{"formula": "F-transfer step from adsorbed Al(CH3)F to the Mo(110) surface, Al(CH3)F* → Al(CH3)* + F*", "xc": "harmonic transition-state theory on r2SCAN+rVV10//rev-vdW-DF2", "remark": "the same calculation in rev-vdW-DF2 missed its lab check on barriers", "log10 of the forward rate constant in s⁻¹ (200 °C)": 8.1, "log10 of the forward rate constant in s⁻¹ (300 °C)": 8.9, "log10 of the forward rate constant in s⁻¹ (400 °C)": 9.5, "log10 of the backward rate constant in s⁻¹ (300 °C, per site at unit coverages)": 9.5}
{"formula": "OH-terminated SiO2(101) (α-cristobalite, single silanols, 4.9 OH nm⁻²)", "case": "etch step (*O)3SiBr + HCl(g) → (*O)2SiBrCl + *OH (HCl breaking the Si-O back bond), 1.63 nm² surface cell", "xc": "rev-vdW-DF2//r2SCAN+rVV10", "remark": "not checked against measurements", "adsorption energy before reaction (negative if bound) [eV]": -0.32, "reaction energy (from the separated reactants to the product) [eV]": 0.93, "reaction energy (from the separated reactants to the product, at the best site found) [eV]": 0.10}
{"formula": "amorphous In2O3", "case": "In atom (bonded to 6 O at 2.07 to 2.28 Å), sample 4, generated by quenching, no defect introduced", "xc": "r2SCAN", "remark": "such values missed their lab check, which had only other elements; a learned potential made the glass", "quadrupole coupling C_Q of ¹¹⁵In [MHz]": -192, "field-gradient asymmetry η": 0.61}
{"formula": "the aqueous cleavage of the Si-O bond of Si(CH3)3-OH (a cluster model of a low-k organosilicate) by HF2⁻", "case": "3 further explicit waters, etchant at 1 mol/L, direct path with no adduct", "xc": "ωB97M-V/C-PCM//B3LYP-D4", "remark": "this method missed its lab check; the change with temperature is unreliable", "log10 of the Eyring rate per bond in s⁻¹ (80 °C, 1 mol/L of etchant)": -2.5}
{"formula": "a single Cu adatom at a close-packed step, with Ru in every second site of its edge, of Cu(100)", "xc": "transition-state theory on PBEsol", "remark": "the same calculation in r2SCAN+rVV10 missed its lab check on barriers; the added element's arrangement is assumed", "rate per path of hopping along the step's foot (25 °C) [s⁻¹]": 7.6e+06, "rate per path of hopping along the step's foot (100 °C) [s⁻¹]": 1.1e+08, "rate per path of hopping along the step's foot (250 °C) [s⁻¹]": 2.1e+09, "rate per path of hopping along the step's foot (400 °C) [s⁻¹]": 1.1e+10}
{"formula": "reaction H2* → 2 H* on Al-terminated θ-CuAl2(001) precovered with 2.7 (Cp) per nm²", "case": "surface cell area 1.83 nm²", "xc": "optB88-vdW//rev-vdW-DF2", "remark": "not checked against measurements", "reaction energy (each species adsorbed separately) [eV]": 0.03}
{"formula": "gaseous SnHCl", "case": "name: chlorohydridotin", "xc": "ωB97X-D3(BJ)", "zero-point energy [eV]": 0.170}
{"formula": "β-Si3N4(0001) with 6.0 NH2/nm² and 6.0 NH/nm²", "case": "gain peak (mostly the bend of NH bonded to two Si; the lower in wavenumber of 2 such) in the infrared difference spectrum (after less before, reacting groups only, field normal to the surface, 20 cm-1 line width) of the step N-H* + SiMe2(NMe2)2 → N-SiMe(NMe2)2* + CH4, cell area 1.5 nm²", "xc": "r2SCAN+rVV10", "remark": "not checked against measurements; the product may have lower forms", "infrared intensity gained (per cell, as that of one line of the same height) [km/mol]": 79}
{"formula": "N at the symmetric [1-100] tilt grain boundary with (11-22) boundary plane in hcp Ru", "case": "one solute per 0.95 nm² of boundary area", "xc": "r2SCAN", "remark": "not checked against measurements; the host has moments that may be an artifact", "free-surface segregation energy from an interstitial site in bulk Ru (negative if bound) (solute at its most stable site on either fracture surface) [eV]": -2.80}
{"formula": "SiCl3OCH(CH3)2* dissociation to CH3CH(CH3)O* + SiCl3* on Si-terminated TiSi2 (C54) (111)", "xc": "r2SCAN+rVV10//rev-vdW-DF2", "remark": "not checked against measurements", "reaction energy (each species adsorbed separately) [eV]": -0.29}
{"formula": "Ruddlesden–Popper (RP) compound Sr2HfO4", "case": "P42/ncm space group, no applied stress, a ≤ b in the frame of the ideal RP cell", "xc": "r2SCAN+rVV10", "remark": "not checked against measurements", "mean bond angle at the anions that join octahedra [degrees]": 170.9}
{"formula": "single gas-phase pair of neutral O and Sn atoms", "case": "classical trajectories on the repulsive branch of the lowest potential curve found, at the stated c.m. energy", "xc": "scalar-relativistic ωB97M-V", "remark": "not checked against measurements", "momentum-transfer cross section (at 100 eV) [Å²]": 3.08, "momentum-transfer cross section (at 300 eV) [Å²]": 1.80, "momentum-transfer cross section (at 1000 eV) [Å²]": 0.890, "momentum-transfer cross section (at 3000 eV) [Å²]": 0.405}
{"formula": "the gas-phase ligand exchange MoO2Br2 + SiCl4 → MoO2BrCl + SiBrCl3", "xc": "ωB97X-D3(BJ)", "Mo-Br distance (reacting bond in the first reactant) [Å]": 2.38, "Mo-Br Mayer bond order (reacting bond in the first reactant)": 1.03, "Hirshfeld charge on the Mo in the first reactant [e]": 0.83, "Si-Cl distance (reacting bond in the second reactant) [Å]": 2.02, "Si-Cl Mayer bond order (reacting bond in the second reactant)": 1.25, "Hirshfeld charge on the Si in the second reactant [e]": 0.34}
{"formula": "m-hafnium(IV) oxide", "case": "Mn on the Hf site, spin-polarized, total moment 4 μB at charge state +1 and 3 μB at charge state 0", "xc": "r2SCAN + one-dimensional multiphonon theory with HSE06 coupling", "remark": "the spin is unsure; one charge would lose its carrier to a band; the host also self-traps holes; from an extrapolated curve; other routes probably dominate; such values missed their lab check badly, and real capture can be far faster", "direct multiphonon capture cross-section at 300 K (hole capture at charge 0) [cm²]": 1.4e-20}
{"formula": "perovskite polymorph of NaTaO3", "case": "sp. gr. Pnma, zero external stress", "xc": "r2SCAN+rVV10", "remark": "not checked against measurements", "effective coordination number of Ta": 6, "largest displacement of Ta from its ideal site [Å]": 0.00, "largest displacement of O from its ideal site [Å]": 0.43}
{"formula": "clean Si0.5Ge0.5(001)-(2×1) surface of a layer commensurate with the silicon lattice (−2.0% in-plane strain)", "case": "reaction B (adatom) + Si (top layer) → B (top layer) + Si (adatom) (an adatom's exchange into the top layer), 2.36 nm² surface cell", "xc": "r2SCAN+rVV10", "remark": "one random arrangement of the alloy", "zero-point correction to the activation barrier [eV]": -0.04, "zero-point correction to the reaction energy [eV]": 0.00}
{"formula": "monoclinic ZrO2", "sg": "P21/c", "case": "B on Zr's site", "xc": "HSE06", "remark": "this charge state isn't settled", "distance from the B atom to its nearest neighbour, O (charge +3) [Å]": 1.37, "displacement of the B atom from the lattice site (charge +3) [Å]": 1.39, "distance from the B atom to its nearest neighbour, O (charge -1) [Å]": 1.37, "displacement of the B atom from the lattice site (charge -1) [Å]": 1.29}
{"formula": "stepped 4H-SiC(0001) surface with bilayer steps, H-terminated except at the reaction site", "case": "reaction SiH3* → SiH2* + H* (decomposition of an adsorbed fragment; the group's H moves to a surface C atom that is two bonds from its site) at two neighbouring atoms of a step's edge (C-SiH3 and bare C), 2.62 nm² surface cell", "xc": "transition-state theory on HSE06-D3(BJ)//r2SCAN+rVV10", "remark": "r2SCAN+rVV10 missed its lab check on barriers", "log10 of the rate constant of crossing the barrier in s⁻¹ (1100 °C)": 10.8, "log10 of the rate constant of crossing the barrier in s⁻¹ (1350 °C)": 11.2, "log10 of the rate constant of crossing the barrier in s⁻¹ (1600 °C)": 11.4}
{"formula": "amorphous InGaZnO4 with a low mass density of 4.75 g cm⁻³", "case": "O atom (bonded to 1 In, 1 Ga and 1 Zn at 1.83 to 2.08 Å), sample 4, generated by quenching, no defect introduced", "xc": "r2SCAN", "remark": "such values missed their lab check; a learned potential made the glass", "quadrupole coupling C_Q of ¹⁷O [MHz]": -4.73, "field-gradient asymmetry η": 0.72}
{"formula": "rutile GeO2", "sg": "P42/mnm", "case": "vacancy of Ge next to a vacancy of O, charge -2, atom: Ge with 5 O at 1.73 to 1.94 Å, 2.1 Å from the defect", "xc": "HSE06 ΔSCF on r2SCAN geometries", "remark": "such values missed their lab check", "core-level Ge 2p binding-energy shift (relative to the perfect crystal) [eV]": -0.38}
{"formula": "gas-phase dissociation Ga(NMe3)⁺ → Ga⁺ + NMe3", "xc": "ωB97M-V//ωB97X-D3(BJ)", "remark": "not checked against measurements", "dissociation energy at 0 K [eV]": 1.69}
{"formula": "cobalt substituted for silicon at the coincidence interface between silicon-terminated CoSi2(111) and nitrogen-terminated WC-structured TaN(0001)", "case": "one antisite in an interface area of 0.86 nm², surface-cell ratio 7:12, relative rotation 10.9°, mismatch accommodated in TaN (-2.2%, -2.2%)", "xc": "r2SCAN", "remark": "not checked against measurements; an idealized interface, with no sites tried inside the TaN; a lower structure may exist; the clean interface may be only metastable; the antisite atom relaxes over 1 Å off that site", "segregation energy from a substitutional site in bulk CoSi2 (negative if bound) (most stable site) [eV]": -0.46}
{"formula": "wurtzite GaN alloyed with B at 16.7% of the cation sites", "case": "(0001) film, biaxial strain ε = 0%, one Ga40B8N48 quasirandom cell, lowest-lying unconstrained +P to −P path found, 48 f.u.", "xc": "r2SCAN+rVV10", "volume per cation site (at the transition state) [Å³]": 21.12, "c/a ratio (at the transition state)": 1.685, "calculated band gap (at the transition state) [eV]": 2.68}
{"formula": "ZnO (P63mc) at a doping level of 2.6×10²¹ cm⁻³ (6.25% substitution of Zn by Ge)", "case": "periodic charge-neutral doping, pristine r2SCAN lattice constants, SOC not included", "xc": "HSE06 on r2SCAN geometries", "remark": "not checked against measurements; the conduction band edge is ill-defined", "shift on doping of the lowest level into which the conduction band edge splits [eV]": -1.714, "spectral weight of the lowest level into which the conduction band edge splits [%]": 44, "shift on doping of the second-lowest level into which the conduction band edge splits [eV]": 0.968, "spectral weight of the second-lowest level into which the conduction band edge splits [%]": 51}